Calculated properties

According to r²SCAN, a free-standing 2.37 nm thick (100) film of Mo [Im-3m] (15 atomic layers) (remark: this method missed its lab check on elements' work functions) has a work function of 3.78 eV.
According to RPBE on rescaled r2SCAN geometries, a free-standing 1.41 nm thick (110) film of Nb [Im-3m] (6 atomic layers) (remark: this method missed its lab check on elements' work functions) has a work function of 4.37 eV.
According to rev-vdW-DF2, an adlayer of chd on Ru(0001) (1.59 nm² cell, chd: 1,3-cyclohexadiene) (remark: at best metastable in rev-vdW-DF2; a forced packing, past saturation) has a work function for an areal density of 5.0 adsorbates per nm² of 3.28 eV and an average Bader charge per adsorbate at a coverage of 5.0 nm⁻² of -0.35 e.
At the r²SCAN level, a substrate-free layer, 0.63 nm thick, parallel to the (110) plane of cubic RuAl (ruthenium monoaluminide) [Pm3̄m] (thickness: 3 atomic layers, adsorbate: O (ordered, top side only), coverage: 7.9 atoms/nm²) (remark: this method missed its lab check on elements' work functions; magnetic here, unlike the bulk, perhaps spuriously) shows an average work function of the top and bottom surfaces of 5.35 eV.